Calculated properties

## amorphous HfO2 on monolayer WS2, O atom (bonded to 3 Hf at 2.02 to 2.20 Å; 2.2 Å from the defect's centre; 4.1 Å into the amorphous HfO2 from the interface) at an O vacancy (charge +2; 3.2 Å into the amorphous HfO2 from the interface) in a stack
HSE06 on HSE06+D3(BJ) geometries results
remark: one small model of the interface
oxygen partial atomic charge (IAO scheme, ground state): -0.79 e

## amorphous HfO2 on amorphous SiO2, O atom (bonded to 1 O at 1.45 Å and 3 Hf at 2.19 to 2.27 Å; bonded to the added O; 3.0 Å into the amorphous HfO2 from the interface) at interstitial O (charge 0; 3.4 Å into the amorphous HfO2 from the interface) in a stack
HSE06 hybrid DFT results
remark: one small model of the interface
oxygen partial atomic charge (IAO scheme, ground state): -0.41 e

## nitrided SiO2 on Si(001), O atom (bonded to 2 Si at 1.61 to 1.63 Å with an angle of 142°; 2.1 Å from the defect's centre; 5.5 Å into the amorphous SiO2 from the other interface) at a Si dangling bond (backed by three O) with added Cl (charge 0; 5.7 Å into the amorphous SiO2 from the interface) in a stack
HSE06 hybrid DFT results
remark: one small model of the interface
oxygen partial atomic charge (IAO scheme, ground state): -0.91 e

## amorphous In3GaZn2O8 with an amorphous HfO2 overlayer, O atom (bonded to 3 Hf at 2.13 to 2.23 Å; 2.4 Å from the defect's centre; 2.5 Å into the amorphous HfO2 from the interface) at an O vacancy (charge 0; 0.4 Å into the amorphous HfO2 from the interface) in a stack
HSE06 hybrid DFT results
remark: one small model of the interface
oxygen partial atomic charge (IAO scheme, ground state): -0.83 e

## Al2O3 on Si(001), O atom (bonded to 3 Al at 1.79 to 1.94 Å; 6.4 Å from the defect's centre; 2.8 Å into the amorphous Al2O3 from the interface) at an O vacancy with added 2 H (charge 0; 0.2 Å into the Si from the interface) in a stack
HSE06 hybrid DFT results
remark: one small model of the interface; includes a wider rearrangement of the stack
oxygen partial atomic charge (IAO scheme, ground state): -0.89 e

## amorphous Al2O3 with an amorphous ZrO2 overlayer, O atom (bonded to 4 Zr at 2.13 to 2.27 Å; 2.3 Å from the defect's centre; 4.2 Å into the amorphous ZrO2 from the interface) at an O vacancy (charge 0; 5.5 Å into the amorphous ZrO2 from the interface) in a stack
HSE06 hybrid DFT results
remark: one small model of the interface
oxygen partial atomic charge (IAO scheme, ground state): -0.80 e

## HfO2/SiO2/Si(001), O atom (bonded to 1 Si at 1.72 Å and 2 Hf at 2.03 to 2.17 Å; 1.9 Å from the defect's centre; 0.3 Å into the amorphous SiO2 from the SiO2/HfO2 interface nearest the channel's upper face) at an O vacancy (charge +2; 0.5 Å into the amorphous SiO2 from the SiO2/HfO2 interface nearest the channel's upper face) in a stack
HSE06 hybrid DFT results
remark: one small model of the interface; includes a wider rearrangement of the stack; the defect has rebonded away from its first site
oxygen partial atomic charge (IAO scheme, ground state): -0.80 e

## Si0.75Ge0.25(110) strained to Si, with nitrided SiO2 on top, O atom (bonded to 2 Si at 1.55 to 1.67 Å with an angle of 151°; 1.5 Å from the defect's centre; 5.6 Å into the amorphous SiO2 from the interface) at a Si dangling bond (backed by three O) (charge +1; 5.7 Å into the amorphous SiO2 from the interface) in a stack
HSE06 hybrid DFT results
remark: one small model of the interface
oxygen partial atomic charge (IAO scheme, ground state): -0.88 e